Computed values

Crystal & Space group & Case & Method & Result \\
\hline
Ni$_2$Co$_2$GeSi & #99 & - & SOGGA & mean atomic volume 11.2 Å³ per atom \\
double perovskite Ba2MgWO6 & Fm-3m & - & DFT-PBEsol & polycrystalline longitudinal elastic wave velocity v$_l$ 5.791 km s⁻¹; polycrystalline transverse sound velocity 3.348 km s⁻¹; Debye temperature from elastic wave velocities 468.8 K \\
RbZnInBr6 & P312 & - & DFT-PBEsol & Debye temperature from elastic wave velocities 127.2 K \\
tetragonal Tl2MgSiTe4 & I-42m & -1.5% uniaxial deformation along [100] & DD-r2SCANH & calculated band-gap energy 1.44 eV \\